First-principles data

At the HSE06 level, the Ga-B pair (Ga_Si–B_Si) in low quartz (SiO2) (most stable configuration of each charge state) (remark: the pair may not be bound; energies and stresses disagree on it; not checked against measurements) shows a pressure dependence of the (-1/-2) level above EV, d(ET − EV)/dP of -13 meV/GPa and a rate of change with pressure of EC − ET for the (-1/-2) level of 118 meV/GPa.

According to rev-vdW-DF2, *CH3CH(CH3)O → *CH3C(CH3)O + *H over Pt(111) (remark: not checked against measurements) has a surface reaction energy ΔE, each adsorbate in its own cell of -0.49 eV.

At the r2SCAN level, one impact of a neutral 50 eV Ar atom on hydroxylated monoclinic HfO2(001), with 7.6 bridging OH per nm², after adding 7.6 HF per nm² (incident along the normal, aimed at a point 0.1 Å from the highest Hf atom, on a line that passes 0.70 Å from F at the top and 1.99 Å from H at the top, slab at 0 K, at the moment of the greatest force on the projectile) (remark: not checked against measurements; one trajectory, not a mean) shows a potential energy change ΔE_pot from the resting slab and far-off projectile of 13.93 eV.

According to r²SCAN+rVV10, a 5-atom Zn cluster on bare NiAl(110) (lowest heaped or upright form) has a closest Zn···Zn contact within the cluster of 2.43 Å, a shortest distance to a surface Ni atom of 2.30 Å, a Q_Bader of the cluster of -0.21 e, a cluster-projected net spin moment, Hirshfeld scheme of 0.0 μB and a metal–support adhesion energy of the whole cluster, with the free cluster held in its adsorbed shape (positive if bound) of 6.57 eV.

At the r²SCAN-D4//ωB97X-D3(BJ) level, the reactant adduct in the vapor-phase ligand-exchange step Pt(CH2CHCH2)2 + AlH3 → PtH(CH2CHCH2) + AlH2(CH2CHCH2) (calculated as a singlet) (remark: not checked against measurements) shows a H(298 K) − ΣH(free reactants, 298 K) of -73.5 kJ mol⁻¹.

At the RPBE level, a single Ti adatom on the Si-terminated (110) surface of C49-TiSi2 (lowest-energy surface reconstruction found within the (1×1) cell) (remark: the same calculation in r2SCAN missed its lab check on pure metals' adatoms; its lowest form is Si vacancy plus Ti on Si's site plus 2 × Si adatom; a lower path may exist; a lower form of the defect may exist; may not be converged with the cell's size; uses lower magnetic states in which it wasn't relaxed; this form of the face wouldn't be stable in equilibrium) shows an ETS − E(lowest metastable state) on the migration path across [001] of 2.03 eV and an energy of the saddle point for diffusion perpendicular to [001] with respect to the unreconstructed defect of 1.82 eV.

At the r2SCAN level, an O atom (bonded to 1 In and 3 Zn; 2.90 Å from the defect) at an O vacancy with one H 4.2 Å away (charge -1; as H on metal; the missing O was bonded to 2 In and 2 Zn; the metals nearest to the vacant site are In at 1.6 Å, Zn at 2.0 Å, Zn at 2.5 Å, In at 3.1 Å and Zn at 3.3 Å) in amorphous In-Zn oxide (In:Zn = 1:2) (remark: not checked against measurements; a learned potential made the glass; it may ionize in a larger cell; metals trap two of the electrons, and in HSE06 such forms are almost never as stable as charge +1; without the cell's charged background, about 0.2 eV higher per unit of positive charge; with the core hole its sign may differ) shows an O 1s binding energy shift in the initial-state approximation, relative to the O mean in the pristine film of -0.39 eV and a change in the atom's initial-state O 1s binding energy on introducing the defect of -0.04 eV.

According to PBEsol, Co (P63/mmc) (sheared along [0001] on (11-20), cell otherwise free to relax) (remark: past the first instability in PBEsol) has a d(Co–Co) (most elongated Co–Co bond, shear strain γ = 12.2%) of 2.597 Å, a d(Co–Co) (most elongated Co–Co bond, shear strain γ = 14%) of 2.625 Å, a d(Co–Co) (most elongated Co–Co bond, shear strain γ = 15.5%) of 2.651 Å, a d(Co–Co) (most elongated Co–Co bond, shear strain γ = 17.5%) of 2.687 Å and a d(Co–Co) (most elongated Co–Co bond, shear strain γ = 21%) of 2.761 Å.